{"formula": "InAl3Sb4", "sg": "P-43m", "xc": "HSE06", "computed smallest direct gap [eV]": 1.560}
{"formula": "InAl2PBi2", "sg": "P3m1", "case": "fixed InAl2PSb2 cell", "xc": "r2SCAN", "computed E_gap [eV]": 0.00}
{"formula": "ZnTi2N", "sg": "P63/mmc", "xc": "MACE-MPA-0 (machine-learned potential)", "average volume per atom [A^3/atom]": 13.4}
{"formula": "La5YIn2N2", "sg": "I4/mmm", "xc": "r2SCAN", "lowest zone-centre optic mode frequency (negative when imaginary) [cm^-1]": 40.04}
{"formula": "Zn7S2Se2Te3", "sg": "R3m", "xc": "PET-OMat-S+D3(BJ) (machine-learned potential)", "average volume per atom [A^3/atom]": 24.0}
{"formula": "Sn2CdBeSbAs3", "sg": "Cm", "xc": "r2SCAN", "ΔH_f [eV atom⁻¹]": -0.16}
{"formula": "NiLaO4", "sg": "P-1", "xc": "PBEsol", "density of states within about 0.2 eV of the Fermi energy [states/eV per atom]": 0.520, "electron spin polarization in an energy window around E_F [%]": -78.68, "maximum local spin moment [μB]": 0.517}
{"formula": "CuAgBa2", "sg": "R3m", "case": "(11-20)-plane biaxial strain: -1%", "xc": "r2SCAN", "density of states within about 0.2 eV of the Fermi energy [states/eV per atom]": 0.687, "Fermi-surface average of v_F [10⁵ m/s]": 3.669, "E_strained − E_unstrained [meV per atom]": 0.789, "mean in-plane stress σ_∥ (positive = tensile) [GPa]": -0.319}
{"formula": "ZrIn2F6", "sg": "P-3m1", "case": "(0001)-plane biaxial strain: -3.6%", "xc": "r2SCANh", "computed E_gap [eV]": 3.84}
{"formula": "ordered In0.2Ga0.8Sb", "sg": "I-4m2", "xc": "PBEsol", "elastic modulus C44 [GPa]": 34.82, "Hill-averaged Poisson ratio": 0.263, "empirically estimated Vickers hardness [GPa]": 4.181, "isotropic aggregate V_P [km s⁻¹]": 3.923, "transverse sound velocity v_t of the polycrystalline aggregate [km s⁻¹]": 2.223, "θ_D from the mean sound velocity [K]": 237.6}
{"formula": "Pt5PdCo2", "sg": "I4/mmm", "case": "-1.2% uniaxial deformation along [001]", "xc": "MS0", "computed E_gap [eV]": 0.00}
{"formula": "InAuTeSe", "sg": "P1", "xc": "PBEsol", "compression modulus [GPa]": 25}